First-principles data

DFT (r2SCAN) run on 4H-SiC, nearest-neighbor P_C–Mg_Si pair, 4H polytype, charge 0, Cs but nearly C3v symmetry, local vibrational mode: the 3rd highest of 4, mostly of atoms other than the defect's Mg, in a phonon gap (remark: its lab check passed, but had no case like this) finished: isotope shift of the harmonic wavenumber (¹³C in place of ¹²C at a C 2.52 Å from the defect's Mg) = -19.5 cm-1
DFT (r2SCAN) run on HfO2 (space group Pca21), C on O's site next to Ta on Hf's site, charge +3, at a 3-fold site of O, C1 symmetry, local vibrational mode: the only one (remark: its lab check passed, but had no case like this) finished: isotope shift of the harmonic wavenumber (¹³C in place of ¹²C at the defect's C) = -30.6 cm-1